DFT results

Formula; Symmetry; Case; Theory; Surface energy σ [J m-2]
hexagonal Be3CoV3B2(30-31) surface; P-62m, hexagonal; non-spin-polarized; r2SCAN meta-GGA; 3.3
TmLuO3; R-3; (2-1-13) surface; r2SCAN+rVV10; 1.9
tetragonal SnMg4As2Se3(100) surface; I-4m2, tetragonal; -; r2SCAN meta-GGA; 0.6
orthorhombic NaZnSb (sodium zinc antimonide); Pbca, orthorhombic; (001) surface plane; r2SCAN meta-GGA; 0.4